Relaxed structures from a DFT study of an adlayer of Al(CH3) on Al-terminated D023-ZrAl3(110)

They can include metastable forms and reference structures, such as a clean host or a free molecule. Learned potentials proposed many of the starting structures, and made any amorphous part.

A slab (Al84C18H54Zr18), relaxed in rev-vdW-DF2 with the first 48 atoms held:
174
Lattice="12.1265 0 0 -0.2084 12.1247 0 0 0 27.5" pbc="T T F"
Al 6.063 0 6
Al 0.993 1.01 6
Al 8.05 2.021 6
Al 2.979 3.031 6
Al 10.036 4.042 6
Al 4.966 5.052 6
Al -0.104 6.062 6
Al 6.952 7.073 6
Al 1.882 8.083 6
Al 8.938 9.094 6
Al 3.869 10.104 6
Al 10.925 11.114 6
Al 3.529 0.505 7.417
Zr 10.662 1.439 7.417
Zr 5.437 2.602 7.417
Al 0.444 3.537 7.417
Al 7.502 4.546 7.417
Zr 2.508 5.481 7.417
Zr 9.41 6.644 7.417
Al 4.416 7.579 7.417
Al 11.474 8.588 7.417
Zr 6.481 9.523 7.417
Zr 1.256 10.685 7.417
Al 8.389 11.62 7.417
Al 6.063 0 8.834
Al 0.993 1.01 8.834
Al 8.05 2.021 8.834
Al 2.979 3.031 8.834
Al 10.036 4.042 8.834
Al 4.966 5.052 8.834
Al -0.104 6.062 8.834
Al 6.952 7.073 8.834
Al 1.882 8.083 8.834
Al 8.938 9.094 8.834
Al 3.869 10.104 8.834
Al 10.925 11.114 8.834
Zr 3.451 0.581 10.25
Al 10.584 1.516 10.25
Al 5.515 2.525 10.25
Zr 0.522 3.46 10.25
Zr 7.423 4.623 10.25
Al 2.43 5.558 10.25
Al 9.488 6.567 10.25
Zr 4.495 7.502 10.25
Zr 11.396 8.665 10.25
Al 6.403 9.599 10.25
Al 1.334 10.608 10.25
Zr 8.467 11.543 10.25
Al 0.993 1.01 11.646
Al 8.058 2.018 11.631
Al 10.044 4.044 11.61
Al -0.093 6.075 11.623
Al 8.913 9.1 11.645
Al 3.874 10.106 11.644
Al 2.969 3.022 11.723
Al 4.947 5.036 11.676
Al 1.895 8.078 11.65
Al 10.891 11.108 11.702
Al 5.863 12.119 11.655
Al 6.916 7.036 11.761
Zr 10.677 1.475 13.048
Zr 9.442 6.666 12.994
Zr 1.272 10.673 13.023
Zr 5.459 2.569 13.096
Al 0.406 3.607 13.117
Zr 6.441 9.533 13.087
Al 8.354 11.672 13.137
Al 3.54 0.477 13.231
Zr 2.516 5.513 13.212
Al 4.435 7.604 13.193
Al 11.438 8.628 13.17
Al 7.503 4.579 13.262
Al 1.029 1.016 14.4
Al 7.99 2.02 14.403
Al 9.899 4.115 14.362
Al 11.962 6.163 14.392
Al 8.922 9.218 14.353
Al 2.951 2.984 14.525
Al 5.125 4.989 14.457
Al 1.677 8.226 14.503
Al 10.983 11.015 14.51
Al 3.799 10.039 14.554
Al 5.786 12.059 14.6
Al 7.102 7.04 14.761
Al 9.912 0.803 15.738
Al 11.677 2.723 15.748
Al 3.529 6.802 15.681
Al 9.931 7.349 15.826
Al 6.791 9.817 15.937
Al 1.258 11.05 15.927
Al 4.887 2.02 15.997
Al 1.467 4.703 15.982
H 7.097 3.769 16.457
Al 2.146 1.598 16.729
Al 9.528 10.355 16.685
Al 7.585 0.289 16.797
Al 10.876 5.105 16.783
Al 3.812 11.638 16.867
H 8.759 3.513 16.988
Al 11.784 8.942 16.995
Al 2.535 9.087 17.043
H 5.603 7.258 17.104
C 7.85 4.093 17.192
Al 8.07 6.071 17.211
H 5.072 5.583 17.33
C 4.725 6.627 17.273
C 10.77 1.661 17.466
C 5.109 2.766 17.839
H 5.205 3.858 17.788
C 1.993 5.32 17.819
H 11.125 0.69 17.85
H 11.51 2.373 17.871
H 2.001 6.414 17.912
C 6.384 9.435 17.853
H 9.838 1.937 17.98
H 5.346 9.142 18.044
H 2.974 4.947 18.141
H 7.498 3.819 18.198
H 4.269 6.884 18.238
H 7.038 8.607 18.155
H 5.978 2.385 18.381
H 4.221 2.541 18.439
H 1.241 4.949 18.527
H 6.624 10.288 18.501
C 1.873 2.049 18.66
C 10.861 4.677 18.749
H 0.22 7.42 18.658
C 7.677 0.645 18.757
H 2.199 3.07 18.888
C 4.064 11.666 18.853
H 7.907 1.7 18.97
H 0.837 1.937 19.002
H 9.921 4.163 19.003
C 11.638 8.19 19.01
C 2.73 8.759 19.006
H 0.671 11.603 19.05
H 11.685 4.024 19.072
C 7.858 6.584 19.139
H 8.493 0.037 19.178
H 4.634 0.532 19.16
H 10.709 7.64 19.225
Al 10.602 10.128 19.183
H 6.759 0.387 19.301
H 2.474 1.363 19.271
H 6.77 6.569 19.327
H 2.397 7.761 19.322
H 3.77 8.879 19.339
H 4.749 10.91 19.252
H 3.085 11.509 19.328
H 10.916 5.589 19.359
H 8.281 7.532 19.486
H 2.126 9.506 19.542
H 8.361 5.742 19.645
C -0.129 11.395 19.776
H -0.026 8.513 19.961
H 11.777 0.236 20.087
H 8.191 9.564 20.153
H 5.646 4.171 20.403
C 9.192 9.811 20.532
H 0.349 10.964 20.676
H 7.237 3.518 20.864
H 4.857 7.31 21.054
H 9.095 10.733 21.13
C 6.421 4.186 21.189
H 9.495 9.01 21.226
H 6.15 8.453 21.497
Al 7.046 6.012 21.621
C 5.714 7.467 21.732
H 9.598 5.645 21.99
H 5.971 3.711 22.078
C 8.798 6.198 22.511
H 9.126 7.244 22.614
H 5.297 7.544 22.751
H 8.75 5.78 23.532

A slab (Al84C18H54Zr18), relaxed in rev-vdW-DF2 with the first 48 atoms held:
174
Lattice="12.1265 0 0 -0.2084 12.1247 0 0 0 27.5" pbc="T T F"
Al 6.063 0 6
Al 0.993 1.01 6
Al 8.05 2.021 6
Al 2.979 3.031 6
Al 10.036 4.042 6
Al 4.966 5.052 6
Al -0.104 6.062 6
Al 6.952 7.073 6
Al 1.882 8.083 6
Al 8.938 9.094 6
Al 3.869 10.104 6
Al 10.925 11.114 6
Al 3.529 0.505 7.417
Zr 10.662 1.439 7.417
Zr 5.437 2.602 7.417
Al 0.444 3.537 7.417
Al 7.502 4.546 7.417
Zr 2.508 5.481 7.417
Zr 9.41 6.644 7.417
Al 4.416 7.579 7.417
Al 11.474 8.588 7.417
Zr 6.481 9.523 7.417
Zr 1.256 10.685 7.417
Al 8.389 11.62 7.417
Al 6.063 0 8.834
Al 0.993 1.01 8.834
Al 8.05 2.021 8.834
Al 2.979 3.031 8.834
Al 10.036 4.042 8.834
Al 4.966 5.052 8.834
Al -0.104 6.062 8.834
Al 6.952 7.073 8.834
Al 1.882 8.083 8.834
Al 8.938 9.094 8.834
Al 3.869 10.104 8.834
Al 10.925 11.114 8.834
Zr 3.451 0.581 10.25
Al 10.584 1.516 10.25
Al 5.515 2.525 10.25
Zr 0.522 3.46 10.25
Zr 7.423 4.623 10.25
Al 2.43 5.558 10.25
Al 9.488 6.567 10.25
Zr 4.495 7.502 10.25
Zr 11.396 8.665 10.25
Al 6.403 9.599 10.25
Al 1.334 10.608 10.25
Zr 8.467 11.543 10.25
Al 8.049 2.036 11.632
Al 10.038 4.045 11.63
Al -0.091 6.064 11.625
Al 1.895 8.073 11.633
Al 10.925 11.137 11.641
Al 5.85 12.119 11.624
Al 1 1.029 11.714
Al 2.957 3.024 11.721
Al 4.944 5.043 11.665
Al 6.93 7.043 11.723
Al 8.934 9.117 11.657
Al 3.874 10.096 11.652
Zr 5.451 2.588 13.025
Zr 9.432 6.673 12.992
Zr 1.268 10.647 13.033
Zr 10.649 1.476 13.132
Zr 6.462 9.505 13.052
Al 8.276 11.712 13.14
Al 3.518 0.483 13.2
Al 0.429 3.565 13.178
Al 7.497 4.598 13.214
Zr 2.507 5.502 13.177
Al 4.475 7.526 13.207
Al 11.423 8.641 13.168
Al 10.805 11.054 14.344
Al 7.996 2.118 14.431
Al 9.881 4.213 14.439
Al 5.098 5.051 14.41
Al 11.91 6.237 14.424
Al 1.804 8.127 14.415
Al 8.891 9.2 14.394
Al 5.941 0.007 14.466
Al 3.964 9.91 14.467
Al 0.968 0.84 14.621
Al 3.083 2.95 14.584
Al 7.044 6.99 14.716
Al 5.601 2.512 15.821
Al 11.425 2.612 15.813
Al 1.351 4.593 15.807
Al 9.528 7.163 15.831
Al 6.649 9.964 15.803
Al 9.712 0.582 15.858
Al 3.247 6.459 15.904
Al 0.561 10.211 15.856
Al 2.79 11.752 15.954
Al 1.771 2.118 16.735
Al 10.047 9.912 16.698
Al 7.279 0.525 16.754
H 5.377 7.625 16.831
Al 2.756 9.167 16.841
Al 10.836 5.134 16.877
Al 11.98 7.86 16.892
H 7.713 3.553 17.051
H 5.395 5.884 17.175
C 4.763 6.789 17.182
C 10.594 1.584 17.573
C 5.079 3.152 17.639
C 2.203 5.401 17.578
Al 7.866 6.177 17.571
H 3.987 3.137 17.705
C 3.716 0.07 17.777
H 5.397 4.189 17.78
C 6.563 9.785 17.786
H 10.96 0.603 17.925
C 7.92 4.224 17.897
H 4.353 11.497 17.873
H 4.107 1.07 17.975
H 11.316 2.281 18.033
H 3.111 4.919 17.963
H 2.149 6.416 18.001
H 9.634 1.822 18.054
H 1.362 4.894 18.073
H 6.339 8.75 18.068
H 4.437 6.971 18.214
H 7.547 10.023 18.217
H 8.921 3.969 18.268
H 5.825 10.434 18.273
H 5.495 2.562 18.465
H 2.779 11.944 18.56
C 7.291 0.722 18.74
C 1.711 2.271 18.737
H 7.234 3.998 18.727
C 3.09 9.042 18.805
C 11.046 4.846 18.864
C -0.037 7.848 18.9
H 7.569 1.745 19.032
H 0.984 3.038 19.04
H 4.15 9.217 19.036
H 0.614 11.358 19.026
H 2.723 2.563 19.063
H 8.023 0.03 19.186
H 6.312 0.492 19.189
H 1.437 1.31 19.188
H 10.781 3.827 19.18
H 2.81 8.07 19.239
H 0.346 8.826 19.228
H -0.083 5.067 19.266
C 7.744 7.047 19.344
H 11.071 7.697 19.301
H 2.501 9.816 19.322
Al 10.317 10.376 19.268
H 10.347 5.527 19.375
H 0.6 7.09 19.376
H 8.194 8.043 19.421
H 6.702 7.125 19.696
C -0.142 11.283 19.822
H 8.266 6.379 20.053
H 11.954 0.177 20.173
H 4.107 4.525 20.323
H 8.015 9.966 20.538
H 2.539 5.315 20.638
H 0.31 10.755 20.679
C 9.077 10.107 20.777
H 4.475 1.272 20.863
C 3.256 4.571 21.025
H 3.061 0.283 21.3
Al 2.43 2.806 21.368
H 9.4 9.236 21.373
H 9.169 10.992 21.431
C 3.595 1.222 21.525
H 12.048 3.483 21.543
H 0.113 1.757 21.937
C 0.578 2.75 22.039
H 3.654 4.984 21.969
H 3.982 1.124 22.554
H 0.558 2.995 23.116

A slab (Al84C18H54Zr18), relaxed in rev-vdW-DF2 with the first 48 atoms held:
174
Lattice="12.1265 0 0 -0.2084 12.1247 0 0 0 27.5" pbc="T T F"
Al 6.063 0 6
Al 0.993 1.01 6
Al 8.05 2.021 6
Al 2.979 3.031 6
Al 10.036 4.042 6
Al 4.966 5.052 6
Al -0.104 6.062 6
Al 6.952 7.073 6
Al 1.882 8.083 6
Al 8.938 9.094 6
Al 3.869 10.104 6
Al 10.925 11.114 6
Al 3.529 0.505 7.417
Zr 10.662 1.439 7.417
Zr 5.437 2.602 7.417
Al 0.444 3.537 7.417
Al 7.502 4.546 7.417
Zr 2.508 5.481 7.417
Zr 9.41 6.644 7.417
Al 4.416 7.579 7.417
Al 11.474 8.588 7.417
Zr 6.481 9.523 7.417
Zr 1.256 10.685 7.417
Al 8.389 11.62 7.417
Al 6.063 0 8.834
Al 0.993 1.01 8.834
Al 8.05 2.021 8.834
Al 2.979 3.031 8.834
Al 10.036 4.042 8.834
Al 4.966 5.052 8.834
Al -0.104 6.062 8.834
Al 6.952 7.073 8.834
Al 1.882 8.083 8.834
Al 8.938 9.094 8.834
Al 3.869 10.104 8.834
Al 10.925 11.114 8.834
Zr 3.451 0.581 10.25
Al 10.584 1.516 10.25
Al 5.515 2.525 10.25
Zr 0.522 3.46 10.25
Zr 7.423 4.623 10.25
Al 2.43 5.558 10.25
Al 9.488 6.567 10.25
Zr 4.495 7.502 10.25
Zr 11.396 8.665 10.25
Al 6.403 9.599 10.25
Al 1.334 10.608 10.25
Zr 8.467 11.543 10.25
Al 6.074 0.014 11.591
Al 8.063 2.012 11.622
Al 10.033 4.032 11.598
Al -0.087 6.053 11.627
Al 3.861 10.132 11.623
Al 0.988 1.024 11.668
Al 2.982 3.043 11.696
Al 4.981 5.069 11.732
Al 6.947 7.051 11.704
Al 1.88 8.071 11.655
Al 8.944 9.1 11.703
Al 10.89 11.106 11.699
Zr 6.456 9.552 13.007
Zr 1.231 10.684 12.985
Zr 10.669 1.421 13.113
Zr 5.452 2.603 13.073
Al 0.437 3.588 13.125
Zr 9.401 6.613 13.056
Al 3.518 0.499 13.157
Zr 2.555 5.493 13.175
Al 4.422 7.627 13.164
Al 11.425 8.6 13.228
Al 8.422 11.565 13.231
Al 7.46 4.573 13.257
Al 10.027 4.063 14.307
Al 6.018 0.077 14.355
Al 7.989 1.996 14.38
Al -0.09 6.184 14.383
Al 3.892 10.123 14.383
Al 1.036 0.934 14.459
Al 2.938 2.931 14.504
Al 1.739 8.263 14.464
Al 6.855 7.194 14.577
Al 8.983 8.98 14.588
Al 10.971 10.959 14.634
Al 5.039 4.878 14.722
Al 3.573 6.874 15.677
Al 6.668 10.014 15.742
Al 11.752 2.65 15.817
Al 1.705 10.949 15.803
Al 9.855 0.77 15.857
Al 1.623 4.768 15.928
Al 8.795 6.091 15.921
Al 4.969 2.107 15.999
H 8.54 3.659 16.358
H 11.656 8.474 16.389
Al 2.312 1.476 16.701
Al 11.179 5.123 16.705
Al 4.217 11.564 16.706
Al 9.117 10.424 16.794
Al 7.417 0.267 16.863
Al 6.346 5.806 16.857
C 7.973 4.374 16.974
H 7.009 3.831 17.072
H 5.501 8.029 17.113
H 4.029 8.931 17.14
C 4.401 7.892 17.191
Al 1.619 8.847 17.272
C 11.569 8.316 17.474
C 10.732 1.706 17.565
Al 9.587 7.907 17.601
C 2.307 5.213 17.782
C 5.079 2.734 17.922
H 3.397 5.335 17.852
H -0.052 7.421 17.864
H 10.781 0.707 18.035
H 11.648 2.179 17.959
H 9.896 2.268 18.005
H 4.361 3.56 18.026
H 8.417 4.399 17.98
H 11.673 9.217 18.096
H 1.843 6.096 18.24
H 4.176 7.495 18.186
H 6.032 3.058 18.349
H 2.051 4.35 18.416
C 1.851 1.59 18.642
H 4.722 1.917 18.562
C 7.602 0.955 18.736
H 7.83 2.031 18.71
C 11.265 4.881 18.703
C 4.202 11.272 18.68
C 6.122 5.952 18.834
H 1.198 0.74 18.901
H 1.342 2.512 18.958
H 11.947 4.061 18.968
H 4.678 10.326 18.965
H 3.152 11.239 19.006
H 10.28 4.633 19.129
H 8.45 0.455 19.228
H 5.098 5.728 19.169
H 11.635 5.775 19.227
H 6.368 6.963 19.193
C 1.986 8.641 19.216
H 4.696 12.074 19.243
H 2.759 1.499 19.256
H 6.789 5.239 19.344
H 6.715 0.814 19.363
Al 8.902 9.758 19.43
H 9.004 6.593 19.472
H 3.026 8.794 19.528
H 1.65 7.671 19.617
H 6.379 9.18 19.637
C 9.399 7.599 19.697
H 1.383 9.417 19.722
H 10.423 7.484 20.079
C 7.086 9.816 20.192
H 6.653 10.822 20.245
H 11.356 10.119 20.27
H 10.444 11.657 20.405
C 10.376 10.563 20.507
H 8.764 7.881 20.556
H 7.127 9.428 21.226
H 1.942 11.171 21.23
H 10.089 10.329 21.55
H 1.188 0.498 21.597
H 0.563 8.201 21.888
C 1.357 11.675 22.015
C 0.065 8.598 22.787
Al -0.08 10.568 22.785
H 2.074 11.953 22.809
H 11.21 8.104 22.879
H 10.633 0.293 23.625
H 0.664 8.257 23.65
C 10.745 11.429 23.991
H 9.839 10.825 24.159
H 11.198 11.596 24.984

A slab (Al84C18H54Zr18), relaxed in rev-vdW-DF2 with the first 48 atoms held:
174
Lattice="12.1265 0 0 -0.2084 12.1247 0 0 0 27.5" pbc="T T F"
Al 6.063 0 6
Al 0.993 1.01 6
Al 8.05 2.021 6
Al 2.979 3.031 6
Al 10.036 4.042 6
Al 4.966 5.052 6
Al -0.104 6.062 6
Al 6.952 7.073 6
Al 1.882 8.083 6
Al 8.938 9.094 6
Al 3.869 10.104 6
Al 10.925 11.114 6
Al 3.529 0.505 7.417
Zr 10.662 1.439 7.417
Zr 5.437 2.602 7.417
Al 0.444 3.537 7.417
Al 7.502 4.546 7.417
Zr 2.508 5.481 7.417
Zr 9.41 6.644 7.417
Al 4.416 7.579 7.417
Al 11.474 8.588 7.417
Zr 6.481 9.523 7.417
Zr 1.256 10.685 7.417
Al 8.389 11.62 7.417
Al 6.063 0 8.834
Al 0.993 1.01 8.834
Al 8.05 2.021 8.834
Al 2.979 3.031 8.834
Al 10.036 4.042 8.834
Al 4.966 5.052 8.834
Al -0.104 6.062 8.834
Al 6.952 7.073 8.834
Al 1.882 8.083 8.834
Al 8.938 9.094 8.834
Al 3.869 10.104 8.834
Al 10.925 11.114 8.834
Zr 3.451 0.581 10.25
Al 10.584 1.516 10.25
Al 5.515 2.525 10.25
Zr 0.522 3.46 10.25
Zr 7.423 4.623 10.25
Al 2.43 5.558 10.25
Al 9.488 6.567 10.25
Zr 4.495 7.502 10.25
Zr 11.396 8.665 10.25
Al 6.403 9.599 10.25
Al 1.334 10.608 10.25
Zr 8.467 11.543 10.25
Al 0.983 1.007 11.622
Al 8.039 2.025 11.617
Al 10.017 4.039 11.587
Al 12.021 6.051 11.63
Al 1.889 8.067 11.597
Al 3.877 10.096 11.641
Al 5.846 12.108 11.637
Al 2.984 3.036 11.676
Al 4.979 5.073 11.744
Al 6.951 7.08 11.717
Al 10.9 11.115 11.656
Al 8.94 9.115 11.751
Zr 9.404 6.609 13.049
Zr 1.236 10.655 12.989
Zr 10.646 1.432 13.066
Zr 5.433 2.574 13.081
Al 0.403 3.582 13.098
Al 11.417 8.567 13.092
Al 8.301 11.707 13.109
Al 3.52 0.471 13.166
Al 7.431 4.61 13.244
Zr 2.511 5.491 13.181
Zr 6.509 9.55 13.154
Al 4.515 7.56 13.262
Al 1.036 1.03 14.324
Al 10.004 4.076 14.283
Al 1.935 8.122 14.294
Al 7.974 2.152 14.387
Al 2.938 2.926 14.442
Al 11.946 6.231 14.45
Al 3.8 10.125 14.433
Al 10.897 11.017 14.439
Al 5.704 12.091 14.52
Al 6.913 7.144 14.619
Al 5.067 4.928 14.681
Al 9.279 8.688 15.022
Al 9.598 0.542 15.693
Al 11.493 2.424 15.734
Al -0.077 9.046 15.715
Al 1.42 4.559 15.792
Al 7.626 10.5 15.836
Al 1.448 11.171 15.826
Al 8.868 5.995 15.928
Al 3.289 6.446 15.917
Al 4.88 2.171 16.006
H 5.329 7.703 16.55
H 8.627 3.672 16.576
Al 7.244 0.895 16.741
Al 2.137 1.619 16.665
Al 11.119 4.808 16.849
Al 3.847 11.709 16.757
Al 6.373 5.749 16.874
C 4.327 7.802 17.038
H 4.291 8.915 16.956
Al 2.3 8.98 16.987
C 7.998 4.378 17.136
H 5.989 10.251 17.126
H 7.062 3.789 17.222
Al 10.707 7.438 17.223
C 10.58 1.443 17.382
C 2.295 5.425 17.581
H 10.459 0.39 17.693
C 6.794 9.875 17.794
H 11.55 1.654 17.864
H 9.823 2.037 17.905
C 4.923 2.838 17.921
H 4.191 3.656 17.971
H 1.998 4.442 17.991
H 3.295 5.556 18.029
H 1.624 6.167 18.032
H 4.41 7.559 18.1
H 6.404 8.887 18.081
H 10.915 10.713 18.122
H 8.396 4.495 18.155
Al 8.722 9.184 18.246
H 5.851 3.191 18.38
C 1.689 1.847 18.607
H 4.552 2.041 18.574
C 7.494 1.121 18.71
H 6.742 10.543 18.67
H 1.034 2.697 18.845
C 11.09 4.384 18.822
C 5.932 5.865 18.82
C 10.081 10.518 18.817
C 4.036 11.51 18.759
H 7.849 2.139 18.938
H 1.185 0.932 18.963
C 2.238 8.818 18.964
H 4.833 0.237 19.129
H 8.25 0.416 19.082
H 10.922 3.326 19.054
H 4.916 5.514 19.053
C 11.379 7.474 19.107
H 4.518 10.577 19.069
H 9.62 11.475 19.103
H 2.603 1.966 19.207
H 0.137 6.831 19.192
H 6.028 6.879 19.224
H 3.011 11.551 19.159
H 6.58 0.962 19.293
H 12.031 4.682 19.309
H 10.288 4.96 19.309
H 1.974 7.81 19.311
H 6.617 5.224 19.398
H 11.673 8.481 19.418
H 3.22 9.055 19.398
H 1.505 9.519 19.391
H 8.294 6.961 19.689
H 10.518 10.11 19.741
H 10.632 7.089 19.81
C 8.266 8.05 19.823
H 7.271 8.313 20.218
H 8.998 8.305 20.607
H 3.903 2.29 21.147
H 5.65 1.947 21.188
H 6.464 10.886 21.188
H 5.287 9.554 21.339
H 1.475 11.861 21.285
Al 4.067 11.851 21.533
C 4.677 1.659 21.615
H 2.03 10.222 21.707
C 5.549 10.559 21.711
C 2.208 11.293 21.882
H 4.707 1.954 22.68
H 5.829 10.433 22.772
H 1.96 11.491 22.94

A slab (Al84C18H54Zr18), relaxed in rev-vdW-DF2 with the first 48 atoms held:
174
Lattice="12.1265 0 0 -0.2084 12.1247 0 0 0 27.5" pbc="T T F"
Al 6.063 0 6
Al 0.993 1.01 6
Al 8.05 2.021 6
Al 2.979 3.031 6
Al 10.036 4.042 6
Al 4.966 5.052 6
Al -0.104 6.062 6
Al 6.952 7.073 6
Al 1.882 8.083 6
Al 8.938 9.094 6
Al 3.869 10.104 6
Al 10.925 11.114 6
Al 3.529 0.505 7.417
Zr 10.662 1.439 7.417
Zr 5.437 2.602 7.417
Al 0.444 3.537 7.417
Al 7.502 4.546 7.417
Zr 2.508 5.481 7.417
Zr 9.41 6.644 7.417
Al 4.416 7.579 7.417
Al 11.474 8.588 7.417
Zr 6.481 9.523 7.417
Zr 1.256 10.685 7.417
Al 8.389 11.62 7.417
Al 6.063 0 8.834
Al 0.993 1.01 8.834
Al 8.05 2.021 8.834
Al 2.979 3.031 8.834
Al 10.036 4.042 8.834
Al 4.966 5.052 8.834
Al -0.104 6.062 8.834
Al 6.952 7.073 8.834
Al 1.882 8.083 8.834
Al 8.938 9.094 8.834
Al 3.869 10.104 8.834
Al 10.925 11.114 8.834
Zr 3.451 0.581 10.25
Al 10.584 1.516 10.25
Al 5.515 2.525 10.25
Zr 0.522 3.46 10.25
Zr 7.423 4.623 10.25
Al 2.43 5.558 10.25
Al 9.488 6.567 10.25
Zr 4.495 7.502 10.25
Zr 11.396 8.665 10.25
Al 6.403 9.599 10.25
Al 1.334 10.608 10.25
Zr 8.467 11.543 10.25
Al 6.066 0.026 11.609
Al 8.049 2.023 11.639
Al 10.003 4.053 11.642
Al -0.105 6.073 11.614
Al 1.889 8.07 11.642
Al 3.869 10.108 11.623
Al 0.999 1.019 11.68
Al 2.988 3.01 11.719
Al 6.949 7.06 11.691
Al 8.954 9.104 11.684
Al 10.913 11.124 11.686
Al 4.981 5.08 11.767
Al 0.408 3.544 12.992
Zr 6.481 9.545 13.016
Zr 1.274 10.673 12.975
Zr 10.652 1.461 13.087
Zr 5.454 2.598 13.088
Zr 2.482 5.455 13.106
Zr 9.409 6.676 13.097
Al 3.51 0.514 13.209
Al 4.388 7.569 13.243
Al 11.498 8.614 13.241
Al 8.421 11.633 13.198
Al 7.435 4.597 13.29
Al 8.004 1.985 14.406
Al 9.957 4.021 14.445
Al -0.078 5.982 14.364
Al 3.852 10.085 14.416
Al 5.839 12.102 14.369
Al 0.975 0.938 14.516
Al 1.881 8.127 14.459
Al 10.973 11.082 14.525
Al 2.975 2.999 14.608
Al 6.832 7.186 14.552
Al 8.877 9.236 14.609
Al 4.99 5.074 14.741
Al 0.362 3.333 15.593
Al 6.319 9.793 15.82
Al 1.493 10.882 15.85
Al 10.01 0.899 15.934
Al 4.95 1.866 15.931
Al 2.418 5.762 15.875
Al 8.725 6.018 15.875
Al 10.72 7.778 15.887
Al 2.336 1.318 16.766
Al 4.133 11.345 16.805
Al 10.998 5.198 16.891
Al 7.338 12.034 16.862
Al 6.037 6.218 17.047
Al 1.028 8.477 16.968
Al 11.081 10.28 16.992
Al 8.248 8.449 17.217
H 4.1 7.999 17.359
C 10.43 1.726 17.706
C 5.564 2.541 17.683
H 6.638 2.759 17.728
H 11.48 2.03 17.834
H 9.794 2.622 17.817
H 3 4.283 17.849
C 2.475 5.25 17.789
H 5.019 3.483 17.854
C 4.942 7.623 17.962
H 7.734 4.437 18.238
H 1.484 5.111 18.241
H 5.52 8.496 18.297
H 3.018 5.975 18.404
H 10.187 1.051 18.537
H 5.314 1.864 18.509
C 7.023 5.228 18.508
C 1.974 1.773 18.67
C 7.511 0.236 18.821
H 1.273 2.608 18.807
C 4.023 11.094 18.781
C 11.047 5.063 18.866
H 4.542 7.154 18.879
C 1.353 8.159 18.914
C 10.887 10.638 18.934
H 3.086 10.561 19.006
H 7.867 1.246 19.073
H 6.204 4.769 19.096
H 7.542 5.984 19.116
H 2.438 8.148 19.091
H 1.554 0.89 19.179
H 2.912 2.041 19.183
H 10.061 4.704 19.203
H 0.907 7.199 19.214
C 8.303 8.503 19.196
H 4.853 10.494 19.181
H 9.974 11.181 19.205
H 11.748 11.268 19.219
H 6.519 0.099 19.268
H 11.803 4.374 19.27
H 11.202 6.056 19.315
H 7.978 11.639 19.306
H 3.994 12.051 19.324
H 0.892 8.992 19.466
H 10.923 9.712 19.523
H 9.118 7.873 19.588
H 7.357 8.136 19.619
H 8.455 9.523 19.573
H 4.423 3.543 20.608
H 8.812 3.062 20.727
H 5.585 2.209 20.861
H 3.182 5.75 20.884
H 1.529 5.104 21.027
C 5.254 3.19 21.239
H 5.554 6.789 21.204
Al 6.739 4.48 21.404
H 11.117 7.236 21.401
H 3.784 8.986 21.432
C 8.576 3.781 21.53
H 9.351 4.563 21.525
C 2.251 5.809 21.471
Al 1.558 7.649 21.638
H 2.424 10.109 21.673
H 11.419 8.944 21.815
C 6.319 6.35 21.866
H 7.199 7.012 21.851
C 11.759 7.911 21.992
C 2.826 9.123 21.959
H 4.819 3.019 22.24
H 8.69 3.224 22.477
H 2.499 5.414 22.473
H 5.898 6.4 22.886
H 3.069 9.184 23.035
H 11.539 7.688 23.051
